Simulation summary

With DFT (r2SCAN), we obtain for Ru diffusion along the Σ = 5 symmetrical [001] tilt boundary on the (310) plane in body-centred cubic Mo (remark: this method missed its lab check) a segregation energy referenced to the solute's lowest-energy site in bulk Mo (negative values favor segregation) of -0.68 eV.